Calculated properties

When Ru(CO)4 + CH3CH2I → Ru(C2H5)I(CO)4 (gas phase, oxidative addition) is calculated with ωB97X-D3(BJ), the product C-I distance for the bond that was broken is 3.35 Å, the C-I Mayer BO (cleaved bond, product) is 0.00, the length of the new ruthenium–carbon bond in the reaction product is 2.18 Å, the Mayer bond order (MBO) of the newly formed Ru–C bond in the product is 0.83, the length of the new ruthenium–iodine bond in the reaction product is 2.69 Å and the Mayer bond order (MBO) of the newly formed Ru–I bond in the product is 0.86.